First-principles data

Q: What does DFT (PBEsol) give for rhombohedral AlCoBa2 (space group R3m, #160)?
A: The mean atomic volume is 33.6 Å³ per atom.